Simulation summary

TiMoSi (Fmmm), on the lattice of ZrMoSi
functional: DFT-PBEsol
electron-phonon interaction constant lambda: 0.705
electronic mean free path ℓ at 300 K: 1.854 nm

MgBr₂ (I4̄2d), with the lattice vectors of MgCl₂
functional: DFT-r2SCAN
remark: doubtful: it relaxed to a cell whose proportions differ from the given one's by over 8%; without LO-TO splitting
maximum zone-center phonon frequency (no LO-TO splitting): 320 1/cm

La₃Al (Pm3̄m)
functional: DFT-r2SCAN
cell volume per atom: 31.0 Å^3/atom

CdI2-type SnSe₂, uniaxially strained by +1.5% along [11̄00]
functional: r2SCAN+D3(BJ)
strain energy Es: 1.800 meV atom⁻¹
longitudinal stress in uniaxial tension (+) or compression (−): 1.452 GPa

Ag₂Al₂TeS₃ (C2)
functional: MACE-MPA-0 (machine-learned potential)
modulus of rigidity (Hill average): 16.10 GPa
E_Hill: 43.45 GPa
polycrystalline Poisson's ratio ν (Hill average): 0.349
polycrystalline longitudinal sound velocity: 4.035 km/s
transverse sound velocity vt of the polycrystalline aggregate: 1.942 km/s
Debye temperature from elastic constants: 225.4 K

La₃Y₂LuSb₃Bi₃ (Cm)
functional: DFT-PBEsol
near-Fermi-level density of states (DOS, window half-width ≈ 0.4 eV): 0.194 states/eV per atom
modulus of rigidity (Hill average): 31.53 GPa
E_Hill: 80.22 GPa
ω_max(Γ) of the simulation cell: 159.4 1/cm
mixing energy relative to LaYSbBi and LaLuSbBi in the R3m structure: 1.004 meV atom⁻¹
polycrystalline Poisson's ratio ν (Hill average): 0.272

TiSe (P6̄m2)
functional: PET-OMat-S (machine-learned potential)
remark: without LO-TO splitting
maximum zone-center phonon frequency (no LO-TO splitting): 277 1/cm

CO₂ (Cc)
functional: DFT-r2SCAN
theoretical electronic band gap: 8.03 eV

Pd₆Au₂Mg₃Cd (I4mm), with the lattice vectors of Pd₆Au₂Zn₃Cd
functional: DFT-PBEsol
remark: without LO-TO splitting
maximum zone-center phonon frequency (no LO-TO splitting): 356 1/cm

TiPdCoGa (F4̄3m)
functional: DFT-HSE06
lowest optical-branch frequency at the BZ center (negative for an imaginary mode): 174.0 1/cm

LiNbO3-type ZnGeO₃, uniaxially strained by +1% along [112̄0]
functional: DFT-HSE06
theoretical electronic band gap: 3.62 eV

AuGeTe₄ (C2/m), (010) in-plane biaxial strain of -1.2%
functional: BEEF-vdW
near-Fermi-level density of states (DOS, window half-width ≈ 0.2 eV): 0.549 states/eV per atom
strain energy Es: 1.195 meV atom⁻¹
average in-plane stress (σxx + σyy)/2 (tensile > 0): -0.468 GPa

K₂TaNbO₆ (R3)
functional: SCAN
theoretical electronic band gap: 4.67 eV
experiment: KTa0.5Nb0.5O3 (alloy): band gap 3.6 eV

SnGe₃C₂ (Cm), P = 8 GPa
functional: DFT-PBEsol
lowest optical-branch frequency at the BZ center (negative for an imaginary mode): 68.78 1/cm

Bi₂SO₆ (Ccce)
functional: DFT (LDA)
theoretical minimum direct energy gap: 2.456 eV

AgInSiS₄ (I4̄), with the lattice vectors of AgInSiSe₄
functional: DFT-HSE06
theoretical minimum direct energy gap: 3.014 eV

K2CdBr2Cl2 (C2/m)
functional: vdW-DF2
ΔEf: -1.74 eV per atom

Ti₃Mo₂ (R3̄m), (0001) in-plane biaxial strain of +1%
functional: DFT-PBEsol
cell volume per atom: 15.9 Å^3/atom

TiNi2 (Fd-3m), +0.8% uniaxial strain along [001]
functional: DFT-r2SCAN
remark: without LO-TO splitting
maximum zone-center phonon frequency (no LO-TO splitting): 410 1/cm

HgPb₃STe₃ (R3m)
functional: DFT-r2SCAN
ΔEf: -0.29 eV per atom

Ni9CdIn2 (P-3m1)
functional: HISS
remark: doubtful: the cell isn't fully relaxed
theoretical electronic band gap: 0.00 eV

RbPBr₆ (C2/m)
functional: DFT (LDA)
remark: without LO-TO splitting
maximum zone-center phonon frequency (no LO-TO splitting): 360 1/cm

CaLaAg₂ (Fm3̄m)
functional: DFT (LDA)
cell volume per atom: 24.2 Å^3/atom

antifluorite Ca₂Ge, biaxially strained by +1.5% in the (001) plane, cell otherwise fixed
functional: LC-ωPBE
theoretical electronic band gap: 4.80 eV